Crystal & Space group & Case & Functional & Heat of solution of Ca [eV] & Heat of solution of Ca at saturation [eV] & Change of volume by one atom of Ca [Å³] \\
\hline
trigonal Hf$_6$N & #162 & single calcium impurity atom & r2SCAN meta-GGA & 1.80 & 1.80 & 6.6 \\
ZrTa2N & P4/nmm & dilute Ca solute & r2SCAN meta-GGA & 0.55 & 0.59 & 3.7 \\
tetragonal Fe$_3$Ir$_4$ & #139 & single calcium impurity atom & r2SCAN meta-GGA & 0.44 & 2.02 & 8.7 \\
trigonal Zr$_6$CN & #163 & single calcium impurity atom & r2SCAN meta-GGA & 1.87 & 1.87 & 4.8 \\
orthorhombic HfRhSi & #62 & single calcium impurity atom & r2SCAN meta-GGA & -0.13 & 0.89 & 5.7 \\